DFT results

## ZnCd4S4Te [Imm2, No. 44]
HSE03 results
calculated bandgap energy: 1.09 eV

## Ge3O4(010) surface [Pbam, No. 55], 20.9 Å thick
DFT-LDA results
calculated bandgap energy: 1.78 eV